Calculated properties

compound, space group, system, theory, calculated band gap [eV]
LiNO3, R-3c, -, GW (G₀W₀@PBE), 6.75
HfAsI, P3m1, -2% biaxial strain in the (0001) plane, HSE06 hybrid DFT, 1.76
cesium rubidium gold germanide CsRb5Au2Ge8, Pmm2, "-2.4% biaxial strain in the (001) plane, other dimensions held", DFT (PBEsol), 0.80
cubic SrF2, Fm-3m, +0.5% biaxial strain in the (110) plane, DFT (PBEsol), 6.86